First-principles data

La2NiP2 (P63/mmc), (11-28) surface, no spin by r2SCAN => surface formation energy 1.09 J/m²